Computed values

crystal  system  functional  remark  ¹⁷O C_Q [MHz]
gallium zinc oxide (amorphous, 1 Ga per 1 Zn)  O atom (bonded to 2 Ga and 1 Zn; 4.00 Å from the defect) at an O vacancy holding two H (charge +2; as one H on metal and a hydroxyl; the missing O was bonded to 2 Ga and 1 Zn; nearest metals Ga at 1.8 Å, Zn at 2.2 Å, Ga at 2.9 Å, Zn at 3.1 Å and Ga at 3.2 Å)  HSE06 on r2SCAN geometries  such values missed their lab check; a learned potential made the glass  4.79
gallium zinc oxide (amorphous, 5 Ga per 1 Zn)  O atom (bonded to 3 Ga; to 2 Ga without the defect; 3.96 Å from the defect) at interstitial H (charge -1; as a hydroxyl; nearest metals Ga at 2.2 Å, Zn at 2.5 Å, Ga at 2.5 Å, Ga at 2.7 Å and Ga at 3.1 Å)  HSE06 on r2SCAN geometries  such values missed their lab check; a learned potential made the glass; metals trap two of the electrons; includes a lasting rearrangement of the glass  5.43